DFT results

## freestanding ZrO2 membrane with (001) faces and 6 cation layers, derived from the monoclinic P21/c polymorph, 2×1 cell, bare, 1 Sr on Zr sites and 1 O vacancy per 54 Å² cell, dopants in the middle layers
PBEsol on r²SCAN+rVV10 geometries results
remark: not checked against measurements; the doped film is only metastable
dopant formation energy with rock-salt SrO as source and monoclinic ZrO2 as sink: 0.902 eV per Sr
doping-induced change in vacuum-level offset (absolute value): 0.54 eV